First-principles data

compound	symmetry	system	method	result
In4P2AsSb	Pm	-	DFT (PBE)	volume 29.7 Å³ per atom
Tl2CO3 (thallium carbonate)	P63/mcm	-	DFT (PBE)	average electron effective mass 0.37 m0
In3Ga2P2As3	R3m	(0001)-plane biaxial strain: +1%, cell clamped out of plane	hybrid DFT (HSE06)	calculated VBM–CBM gap 0.58 eV
Pb2SnTiO6	Fm-3m	-2.25% biaxial strain in the (001) plane	r2SCAN+SOC	volume 12.5 Å³ per atom